First-principles data

| crystal | space group | case | theory | remark | result |
|---|---|---|---|---|---|
| Cd$_5$Zn$_3$S$_7$Se | #156 | - | DFT-r2SCAN | - | computed E$_g$^dir 1.101 eV |
| AlSc2InN4 | P4/mmm | - | SevenNet-0 (machine-learned potential) | - | ΔH$_f$ -1.11 eV/atom |
| Ge2ZrTiO6 | Fm-3m | - | DFT-PBEsol | without LO-TO splitting | highest Γ-point phonon frequency 888 cm-1 |
| MnNiS$_2$ | #74 | - | DFT (LDA) | - | ΔH$_f$ -0.41 eV/atom |
| Au$_3$In$_4$Sn$_2$ | #164 | - | DFT-PBEsol | - | DOS within ~0.2 eV of E$_F$ 0.345 states/eV per atom |
| Ga$_2$SeS | - | 2D sheet | RPBE | - | ΔH$_f$ -0.59 eV/atom |
| RbAgO | #139 | -1% isotropic strain within the (001) plane | rSCAN | - | computed E$_g$^dir 1.909 eV |
| K2NiF4-type Sr$_2$RuO$_4$ | - | - | DFT-PBE | - | ΔH$_f$ -2.24 eV/atom |